DFT results

| crystal | system | functional | remark | result |
|---|---|---|---|---|
| hydroxylated (101) face of α-cristobalite SiO2 with 4.9 OH nm⁻² present as single silanols | band of the O-H stretch of OH bonded to Si (one mode per cell) at the reacting site after the step O-HfCl3* + tBuOH → O-HfCl2(OtBu)* + HCl (earlier: HfCl4 binds at O-H and loses Cl as HCl), cell area 1.6 nm² | PBEsol | not checked against measurements; the product may have lower forms | IR intensity per cell from the dynamic dipole normal to the surface 1.4 km/mol |
| (110)-oriented silicon with hydrogen surface termination outside the reaction site | band of the twist of SiH2 bonded to Cl and Si (one mode per cell) at the reacting site before the step SiH2Cl* → SiH* + HCl(g) (at two bonded surface atoms (Si-SiH2Cl and Si-H)), cell area 1.3 nm² | rev-vdW-DF2 | not checked against measurements | IR intensity per cell from the dynamic dipole normal to the surface 0.0 km/mol |
| clean (0001) surface of ruthenium | band of the antisymmetric C-H stretch of CH2 bonded to O and Ru (one mode per cell) at the reacting site after the step OMe* → H2C=O* + H* (earlier: OMe is adsorbed alone), cell area 1.0 nm² | r²SCAN+rVV10 | not checked against measurements; the product may have lower forms | IR intensity per cell from the dynamic dipole normal to the surface 0.0 km/mol |
| (0001) face of beta-Si3N4 carrying 6.0 NH2 sites and 6.0 NH sites per nm² | band of the Si-C stretch of CH3 bonded to Si (the lower in wavenumber of 2 such; one mode per cell) at the reacting site after the step N-H* + SiMe2(NMe2)2 → N-SiMe(NMe2)2* + CH4, cell area 1.5 nm² | rev-vdW-DF2 | not checked against measurements; the product may have lower forms | IR intensity per cell from the dynamic dipole normal to the surface 3.2 km/mol |
| hydroxylated m-HfO2(-111) with 2.3 terminal and 2.3 bridging OH groups per nm² | band of the antisymmetric C-H stretch of CH3 bonded to In (4 modes per cell) at the reacting site after the step O-H* + InMe3 → O-InMe2* + CH4, cell area 1.3 nm² | PBEsol | not checked against measurements; another conformer than in r2SCAN+rVV10; noisy force constants; the product may have lower forms | IR intensity per cell from the dynamic dipole normal to the surface 1.7 km/mol |
| bare Mo(110) | band of the antisymmetric C-H stretch of CH3 bonded to N (2 modes per cell) at the reacting site after the step NMe2* → MeN=CH2* + H* (earlier: NMe2 is adsorbed alone), 1.1 nm² cell | r²SCAN+rVV10 | not checked against measurements; the product may have lower forms | IR intensity per cell from the dynamic dipole normal to the surface 5.1 km/mol |
| p(2×2) asymmetric-dimer phase of bare Ge(100) | band of the C-C stretch of CH3 bonded to C (mixed with the N-C stretch of CH2 bonded to C and N; the 3rd highest in wavenumber of 3 such; one mode per cell) at the reacting site after the step Hf(NEtMe)4 → Hf(NEtMe)3* + NEtMe*, cell area 1.3 nm² | r²SCAN+rVV10 | not checked against measurements; the product may have lower forms | IR intensity per cell from the dynamic dipole normal to the surface 2.0 km/mol |
| (0001)-oriented hexagonal La2O3 with a hydroxylated surface (OH coverage: 10.0 nm⁻²) | band of the Hf-O stretch of OH bonded to Hf and La (one mode per cell) at the reacting site after the step O-H* + O-HfCl3* → (O)2HfCl2* + HCl (earlier: HfCl4 binds at O-H and loses Cl as HCl), cell area 1.2 nm² | PBEsol | not checked against measurements; one of several forms of this termination; the product may have lower forms; rough, from few k-points | I_IR per cell (in-plane, x + y) 60 km/mol |